Simulation summary

| Crystal | Symmetry | Method | Remark | Magnetic moment per atom [μ_B/atom] |
|---|---|---|---|---|
| Ge1 Ni1 Se1 | Pca2$_{1}$ | DFT-r2SCAN | - | 0.00 |
| Ag1 Al8 Cd1 | P$\bar{3}$m1 | DFT-r2SCAN | - | 0.00 |
| B1 C1 In2 Ti4 | P$\bar{3}$m1 | DFT-r2SCAN | - | 0.00 |
| Br1 Ca2 N1 | R$\bar{3}$m | DFT-r2SCAN | - | 0.00 |
| YSbBr6 | P-31m | HSE06+D3 | - | 0.00 |
| NaAuF2 | R-3m | DFT-r2SCAN | - | 0.00 |
| Br3 Nd1 O3 Y2 | P$\bar{3}$m1 | r2SCAN+rVV10 | 4f moments left out | 0.00 |
| KLi2YF6 | Fm-3m | DFT-HSE06 | - | 0.00 |
| LiN | R-3m | DFT-r2SCAN | - | 0.00 |
| B1 C1 Sc1 | P$\bar{6}$m2 | DFT-r2SCAN | - | 0.00 |
| C1 Ti4 | R$\bar{3}$m | DFT-r2SCAN | - | 0.00 |
| Ca1 H4 La2 O2 | Imm2 | DFT-r2SCAN | - | 0.00 |